First-principles data

We ran r2SCAN+rVV10 on Ba2GaBiAs (P21/m) and found that its absorption of a small sphere in water (400 to 700 nm) is 13 μm²/μm³ and its absorption of a small sphere in water (700 to 1350 nm) is 8.0 μm²/μm³. We ran r2SCAN on V₂Rh₃Ir₃ (P6̄m2, No. 187) and found that its absorption of a small sphere in water (400 to 700 nm) is 5.4 μm²/μm³ and its absorption of a small sphere in water (700 to 1350 nm) is 2.1 μm²/μm³. When Ti₂MnAg (P4/mmm, No. 123) is calculated with r2SCAN, the absorption of a small sphere in water (400 to 700 nm) is 11 μm²/μm³ and the absorption of a small sphere in water (700 to 1350 nm) is 5.0 μm²/μm³. When ScHf₄Fe₅ (P4/mmm, No. 123) is calculated with r2SCAN, the absorption of a small sphere in water (400 to 700 nm) is 9.5 μm²/μm³ and the absorption of a small sphere in water (700 to 1350 nm) is 3.4 μm²/μm³. When TiPd₂Zn (I4/mmm, No. 139) is calculated with r2SCAN, the absorption of a small sphere in water (400 to 700 nm) is 12 μm²/μm³ and the absorption of a small sphere in water (700 to 1350 nm) is 4.1 μm²/μm³. We ran r2SCAN on SrFe₃Ge₂ (P6₃/mmc, No. 194) and found that its absorption of a small sphere in water (400 to 700 nm) is 23 μm²/μm³ and its absorption of a small sphere in water (700 to 1350 nm) is 6.3 μm²/μm³. When ZrTaGa (P4/nmm, No. 129) is calculated with r2SCAN, the absorption of a small sphere in water (400 to 700 nm) is 15 μm²/μm³ and the absorption of a small sphere in water (700 to 1350 nm) is 5.5 μm²/μm³. When YCuZn₁₁ (C2/m, No. 12) is calculated with r2SCAN, the absorption of a small sphere in water (400 to 700 nm) is 11 μm²/μm³ and the absorption of a small sphere in water (700 to 1350 nm) is 4.0 μm²/μm³. When Sr₃Al₂Si₃ (Cmcm, No. 63) is calculated with r2SCAN, the absorption of a small sphere in water (400 to 700 nm) is 14 μm²/μm³ and the absorption of a small sphere in water (700 to 1350 nm) is 8.9 μm²/μm³. We ran r2SCAN on Rh6Zn5As (Immm) and found that its absorption of a small sphere in water (400 to 700 nm) is 16 μm²/μm³ and its absorption of a small sphere in water (700 to 1350 nm) is 7.0 μm²/μm³. We ran r2SCAN on Hf2AgZn6 (P6/mmm) and found that its absorption of a small sphere in water (400 to 700 nm) is 14 μm²/μm³ and its absorption of a small sphere in water (700 to 1350 nm) is 6.1 μm²/μm³. We ran r2SCAN+rVV10 on La3RuI3 (P21/m) and found that its absorption of a small sphere in water (400 to 700 nm) is 10 μm²/μm³ and its absorption of a small sphere in water (700 to 1350 nm) is 8.1 μm²/μm³. We ran r2SCAN on TiV2Ni (P4mm) and found that its absorption of a small sphere in water (400 to 700 nm) is 12 μm²/μm³ and its absorption of a small sphere in water (700 to 1350 nm) is 3.8 μm²/μm³. We ran r2SCAN on Y₂Sc₃Pd₄Si₆ (Immm, No. 71) and found that its absorption of a small sphere in water (400 to 700 nm) is 13 μm²/μm³ and its absorption of a small sphere in water (700 to 1350 nm) is 5.2 μm²/μm³. We ran r2SCAN on Ca2Au4ZnSn3 (P-4m2) and found that its absorption of a small sphere in water (400 to 700 nm) is 21 μm²/μm³ and its absorption of a small sphere in water (700 to 1350 nm) is 6.4 μm²/μm³. When Fe₃In₂S₂ (R3̄m, No. 166) is calculated with r2SCAN, the absorption of a small sphere in water (400 to 700 nm) is 18 μm²/μm³ and the absorption of a small sphere in water (700 to 1350 nm) is 6.8 μm²/μm³. We ran r2SCAN on Ta₂Nb₅Au (I4/mmm, No. 139) and found that its absorption of a small sphere in water (400 to 700 nm) is 13 μm²/μm³ and its absorption of a small sphere in water (700 to 1350 nm) is 3.2 μm²/μm³. We ran r2SCAN on Ba₂AgIn₄Ga₃ (P4̄m2, No. 115) and found that its absorption of a small sphere in water (400 to 700 nm) is 14 μm²/μm³ and its absorption of a small sphere in water (700 to 1350 nm) is 5.4 μm²/μm³. When Ag₂Zn₅Ga₅ (C2/m, No. 12) is calculated with r2SCAN, the absorption of a small sphere in water (400 to 700 nm) is 4.8 μm²/μm³ and the absorption of a small sphere in water (700 to 1350 nm) is 1.5 μm²/μm³. When CaPd₆Bi₆ (Immm, No. 71) is calculated with r2SCAN, the absorption of a small sphere in water (400 to 700 nm) is 17 μm²/μm³ and the absorption of a small sphere in water (700 to 1350 nm) is 4.5 μm²/μm³. We ran r2SCAN on Ti2AgN (R-3m) and found that its absorption of a small sphere in water (400 to 700 nm) is 18 μm²/μm³ and its absorption of a small sphere in water (700 to 1350 nm) is 6.6 μm²/μm³. We ran r2SCAN+rVV10 on LaAsSe (I4/mmm, No. 139) and found that its absorption of a small sphere in water (400 to 700 nm) is 23 μm²/μm³ and its absorption of a small sphere in water (700 to 1350 nm) is 5.8 μm²/μm³. When ScZr₃Ru₄ (Pmmm, No. 47) is calculated with r2SCAN, the absorption of a small sphere in water (400 to 700 nm) is 10 μm²/μm³ and the absorption of a small sphere in water (700 to 1350 nm) is 4.7 μm²/μm³. When Sr₂PtAg₃Sn₄ (P4̄m2, No. 115) is calculated with r2SCAN, the absorption of a small sphere in water (400 to 700 nm) is 26 μm²/μm³ and the absorption of a small sphere in water (700 to 1350 nm) is 5.3 μm²/μm³.